Simulation summary

## NF3 adsorbed on α-cristobalite SiO2(101) with 4.9 Si-CH3 per nm², coverage 0.61 per nm², reacted: split into CH3NF2 (with CH3 from the surface, unbound) and F (on Si), 1 F-N bond opened
r2SCAN+rVV10 results
remark: not checked against measurements; other products may be lower
reactive chemisorption energy, gas-phase reference (negative = exothermic): -3.46 eV

## the reaction Ir(C2H4)2(Cp)* + O* → Ir(C2H4)2* + cyclo[CH(O)CHCHCHCH]* on Ir(211)
rev-vdW-DF2 results
remark: this method puts whole depositions too far uphill
energy change of the surface reaction, each species adsorbed on its own: -1.17 eV